At the HSEsol level, Al$_{2}$AsSb [P-4m2] shows a magnetic moment of 0.00 μB per atom.

At the r2SCAN level, InKTe$_{2}$ [I-42d] shows a magnetic moment of 0.00 μB per atom.

At the r2SCAN level, Cl$_{6}$CrKTl$_{2}$ [R-3] shows a magnetic moment of 0.30 μB per atom.

According to r2SCAN, SnB6O4N4 [P1] has a magnetic moment of 0.00 μB per atom.

At the PBE level, CuH$_{4}$O$_{6}$Te [C2] shows a magnetic moment of 0.00 μB per atom.

At the r2SCAN level, lithium nitridovanadate (Li$_{7}$VN$_{4}$) [P-43m] shows a magnetic moment of 0.00 μB per atom.

At the r2SCAN level, delta′-Al$_{3}$Li shows a magnetic moment of 0.00 μB per atom.

According to r2SCAN+U, α-ferrous sulfate [Cmcm] has a magnetic moment of 0.00 μB per atom.

At the r2SCAN level, tungsten oxydichloride (WOCl$_{2}$) [I4$_{1}$/amd] shows a magnetic moment of 0.00 μB per atom.

At the r2SCAN+rVV10 level, Na2CrMoN4 [I-4] shows a magnetic moment of 0.00 μB per atom.

At the r2SCAN+D4 level, IIrTe$_{2}$ [P2$_{1}$/c] shows a magnetic moment of 0.00 μB per atom.

At the r2SCAN+rVV10 level, alpha-germanium selenide [Pnma] shows a magnetic moment of 0.00 μB per atom.

According to r2SCAN+rVV10, indium(III) telluride (In$_{2}$Te$_{3}$) [Pnnm] has a magnetic moment of 0.00 μB per atom.

According to r2SCAN+U, Cs$_{2}$F$_{6}$NiPb [Fm-3m] has a magnetic moment of 0.00 μB per atom.

According to r2SCAN+rVV10, Cl$_{3}$CsCu$_{2}$ [Cmcm] has a magnetic moment of 0.00 μB per atom.

According to r2SCAN, Al$_{2}$HfZr [R3m] has a magnetic moment of 0.00 μB per atom.